Simulation summary

Within r2SCAN+rVV10, P4132 Nb3Al2C(100) on Pbca HfO2(010) is found to have a minimum interfacial distance of 1.83 angstrom and an interface dipole potential step ΔV of -0.0920 eV.